GGA-PBEsol predicts that Cd2SSe [P3m1] has a ΔHf of -0.59 eV per atom.

SevenNet-l3i5 (machine-learned potential) gives K₂PbZn₂S₄ [C2/m] a ΔHf of -0.90 eV per atom.